DFT results

rMS-RPBEl predicts that LuAlO3 in R-3c has a calculated direct band gap of 5.301 eV.

evGW0@r2SCAN predicts that Mg2ZnO3 in Cc has a calculated direct band gap of 5.068 eV.